| Compound | Space group | System | Functional | Remark | Result |
|---|---|---|---|---|---|
| B2 V3 | P4/mbm | substitutional Sn impurity at the vanadium site (12-fold site), site fraction 1/18 | DFT-PBEsol | - | N(E) within ~0.4 eV of EF 0.408 states/eV per atom |
| C3 N5 Zr8 | Cm | - | DFT-HSE06 | - | N(E) within ~0.4 eV of EF 0.215 states/eV per atom |
| Ca2 Ga1 In8 | P4/mmm | - | DFT-r2SCAN | - | N(E) within ~0.4 eV of EF 0.432 states/eV per atom |
| Ag2 Ni10 Sb3 Zn1 | Pmm2 | long dopant–dopant distance | optB88-vdW | - | N(E) within ~0.4 eV of EF 0.723 states/eV per atom |
| Ga10 La2 Pd1 | I4/mmm | - | DFT-HSE06 | - | N(E) within ~0.4 eV of EF 0.228 states/eV per atom |
| AlB2-type HfB2 | P6/mmm | - | rev-vdW-DF2 | - | N(E) within ~0.4 eV of EF 0.100 states/eV per atom |
| Ba2 Bi1 Mg4 Sn3 | P-4m2 | - | DFT-r2SCAN | - | N(E) within ~0.4 eV of EF 0.174 states/eV per atom |
| Mo1 Nb1 Ta1 W1 | Cmm2 | - | DFT-HSE06 | - | N(E) within ~0.4 eV of EF 0.582 states/eV per atom |
| As1 Pd1 Zr1 | P31m | - | DFT-HSE06 | - | N(E) within ~0.4 eV of EF 0.508 states/eV per atom |
| BaSr4InAl5 | P-6m2 | Mg substituting for Al (3-fold site), 1 in 20 | DFT (LDA) | - | N(E) within ~0.4 eV of EF 0.587 states/eV per atom |
| Al2 Mo4 Ta1 W1 | R-3m | - | MS-PBEl | - | N(E) within ~0.4 eV of EF 0.941 states/eV per atom |
| Ir2 Ni1 Si2 | C2/m | - | BEEF-vdW | - | N(E) within ~0.4 eV of EF 0.473 states/eV per atom |
| Al3 Cu1 Rh2 | P2/m | - | DFT-r2SCAN | doubtful: the cells may differ in a second way, such as a distortion that only some of them made, so their differences needn't come from the stated change | N(E) within ~0.4 eV of EF 0.370 states/eV per atom |
| Br6 Fr2 V1 | Fm-3m | substitutional Ga impurity at the vanadium site, site fraction 1/4 | DFT-PBEsol | - | N(E) within ~0.4 eV of EF 0.450 states/eV per atom; electron spin polarization in an energy window around EF 71.28 %; cell spin magnetic moment 1.999 Bohr magnetons; maximum spin magnetic moment on a single atom 0.767 Bohr magnetons |
| Mo1 Ta2 V3 | R-3m | substitutional Nb impurity at the vanadium site, site fraction 1/12 | rMS-RPBEl | doubtful: the average over energy may be far from the value at the Fermi level itself, and can even change the other way | N(E) within ~0.4 eV of EF 0.713 states/eV per atom |
| As1 Hf1 P1 Ti1 | P63mc | neutral vacancy on the Ti sublattice, 32-atom supercell | DFT-PBEsol | - | N(E) within ~0.4 eV of EF 0.418 states/eV per atom |
| Al1 Mo1 N2 Ta2 | P4/nmm | substitutional Zn impurity at the Al site, site fraction 1/8 | DFT-PBEsol | - | N(E) within ~0.4 eV of EF 0.305 states/eV per atom |
| C1 N1 Zr3 | Imm2 | - | DFT-PBEsol | - | N(E) within ~0.4 eV of EF 0.434 states/eV per atom; GH 118.9 GPa; isotropic Young's modulus in the Voigt–Reuss–Hill (VRH) scheme 292.1 GPa; energy of mixing ΔE_mix (reference states: Zr3N2 and Zr3C2, both in space group Immm) -21.10 meV per atom; Poisson's ratio (Voigt–Reuss–Hill average) 0.229; longitudinal wave speed cL in a polycrystal 7.099 km/s |
| CsCl-type TiRu | - | substitutional Al impurity at the Ru site, site fraction 1/16 | r²SCAN+SOC | - | N(E) within ~0.4 eV of EF 0.307 states/eV per atom |
| Al2 Fe1 Mn1 | P4/mmm | substitutional Ni impurity at the Fe site, site fraction 1/8 | DFT-r2SCAN | doubtful: the cells may be in different spin or electronic states, so their differences needn't come from the stated change | N(E) within ~0.4 eV of EF 0.513 states/eV per atom; electron spin polarization in an energy window around EF -37.25 %; cell spin magnetic moment 23.53 Bohr magnetons; maximum spin magnetic moment on a single atom 3.229 Bohr magnetons |
| Bi1 La2 O2 | I4/mmm | - | r²SCAN+rVV10+SOC | - | N(E) within ~0.4 eV of EF 0.182 states/eV per atom |
| Nb1 Zn3 Zr4 | P4/mmm | - | DFT-PBEsol | - | N(E) within ~0.4 eV of EF 0.848 states/eV per atom |
| Au3 Ba1 Ga2 | P6/mmm | neutral vacancy on the Ba sublattice, 36-atom supercell | DFT-r2SCAN | - | N(E) within ~0.4 eV of EF 0.398 states/eV per atom |
| Heusler Rh2NiSn | - | substitutional Cu impurity at the Ni site, site fraction 1/8 | DFT-PBEsol | - | N(E) within ~0.4 eV of EF 1.138 states/eV per atom; electron spin polarization in an energy window around EF -41.28 %; cell spin magnetic moment 6.923 Bohr magnetons; maximum spin magnetic moment on a single atom 0.608 Bohr magnetons |